Calculated properties

At the r²SCAN level, Pd2ZrO6 (space group P-31m) shows a CBM effective mass of 1.10 mₑ. At the r²SCAN+rVV10 level, Rb2US4 (space group I4/mmm) shows a CBM effective mass of 2.30 mₑ. According to r²SCAN, K2Li2HfSe4 (space group C2/m) has a CBM effective mass of 0.52 mₑ. According to r²SCAN, MgBe2P2 (space group P-3m1) has a CBM effective mass of 0.33 mₑ. According to r²SCAN+rVV10, C9H11FN6O2 (space group P-1) has a CBM effective mass of 4.10 mₑ. At the r²SCAN+U level, CaMo2O(PO4)2 (space group Pnma) shows a CBM effective mass of 2.30 mₑ. At the r²SCAN level, Cu3Ta7O19 (space group P6_3/m) shows a CBM effective mass of 0.75 mₑ. According to r²SCAN, NaLi2BO3 (space group P2_1/c) has a CBM effective mass of 0.68 mₑ. At the r²SCAN level, Cu2PdCl4 (space group I4/m) shows a CBM effective mass of 4.20 mₑ. According to r²SCAN+rVV10, C13H10BrN3O2 (space group P-1) has a CBM effective mass of 7.00 mₑ. According to r²SCAN+U+rVV10, C14H26CoO20S2 (space group P-1) has a CBM effective mass of 4.40 mₑ. According to r²SCAN+rVV10, Cs2PaBr2Cl4 (space group C2/m) has a CBM effective mass of 10.00 mₑ. At the r²SCAN level, BaNd2MnS5 (space group I4/mcm) shows a CBM effective mass of 0.53 mₑ. According to r²SCAN+rVV10, MgBeTe2 (space group I-42d) has a CBM effective mass of 0.38 mₑ. According to r²SCAN, LiNbCoGa (space group F-43m) has a CBM effective mass of 3.40 mₑ. At the r²SCAN+U level, CrF3 (space group P4/mbm) shows a CBM effective mass of 1.30 mₑ.